{"compound": "Mg₃Ga₂Se₆", "space_group": "R3, rhombohedral", "method": "r²SCANh", "calculated electronic band gap [eV]": 2.43}
{"compound": "Mn₂Fe₃Ga₃", "space_group": "Pmmm, orthorhombic", "method": "PBEsol+DMFT at 600 K with a fixed double counting", "magnetic-ion contribution to the states at the poorer edge of the DMFT gap (0 if there is no gap or a wide band sets it) [%]": 0.00, "average long-lived magnetic moment of the Mn atoms from DMFT [μ_B]": 2.81}